{"formula": "C6Ge2SiSn3", "sg": "Cm", "case": "Ga replacing Ge (GaGe), 1 in 6", "xc": "rSCAN", "calculated largest E_g near the Fermi energy [eV]": 1.536, "calculated ε(lowest unoccupied) − ε(highest occupied) [eV]": 0.000}
{"formula": "ordered Zn0.5Cd0.25Hg0.25S", "sg": "P-42m", "xc": "DFT (PBE)", "calculated density [g/cm³]": 5.138, "average nearest-neighbor distance [Å]": 2.424, "lattice parameter along the a axis [Å]": 5.658, "lattice constant c [Å]": 5.774, "mean Hg–neighbor distance (4 nearest neighbors) [Å]": 2.578, "mean Zn–neighbor distance (4 nearest neighbors) [Å]": 2.378}
{"formula": "F4FeMg", "sg": "Cmmm", "xc": "DFT (r2SCAN)", "formation energy [eV atom⁻¹]": -3.1}
{"formula": "AuCu3Sn4", "sg": "P2/m", "case": "Al substituting for Sn (next to 2 Au and 4 Cu), 1 in 16", "xc": "vdW-DF", "electronic density of states near the Fermi level (within about 0.4 eV) [states/eV per atom]": 0.356}
{"formula": "Pt2Ga3", "sg": "P-3m1", "case": "(0001) surface, 20.9 Å film", "xc": "WC", "electronic density of states near the Fermi level (within about 0.2 eV) [states/eV per atom]": 0.206}
{"formula": "4H-Ag", "sg": "P63/mmc", "case": "(0001) surface, 16.3 Å film", "xc": "PBE+SOC", "electronic density of states near the Fermi level (within about 0.2 eV) [states/eV per atom]": 0.290}
{"formula": "AuGeY", "sg": "P6_3mc", "xc": "SCAN", "remark": "doubtful", "electronic density of states near the Fermi level (within about 0.2 eV) [states/eV per atom]": 0.100}
{"formula": "CsCl-type CsBr", "sg": "Pm-3m", "case": "(110) surface, 9.0 Å film", "xc": "PBE+D3(BJ)", "VBM depth below vacuum [eV]": 5.1, "expt.": "CsBr (Pm-3m): ionisation energy 7.29 eV (photoelectric threshold)"}
{"formula": "ordered In0.5Ga0.5Se", "sg": "C2/m", "xc": "HSE06@PBE", "calculated smallest direct gap [eV]": 1.428}
{"formula": "Y3In2N5", "sg": "Immm", "xc": "DFT (PBE)", "calculated density [g/cm³]": 6.701, "average nearest-neighbor distance [Å]": 2.380, "lattice parameter along the a axis [Å]": 3.428, "unit cell dimension b [Å]": 4.884, "lattice constant c [Å]": 16.77, "mean Y–neighbor distance (6 nearest neighbors) [Å]": 2.425}
{"formula": "LuFeGaO4", "sg": "R3m", "xc": "DFT (PBEsol)", "maximum local spin moment [Bohr magnetons]": 3.606}
{"formula": "orthorhombic BaBr2", "sg": "Pnma", "case": "I substituting for Br (3-fold site), 1 in 16", "xc": "DFT (r2SCAN)", "substitutional energy [eV]": 0.6}